AgGe3Te4 (space group Pm, #6), V_Ge^× defect, Ge-rich by r²SCAN+rVV10 -> ΔEf 0.33 eV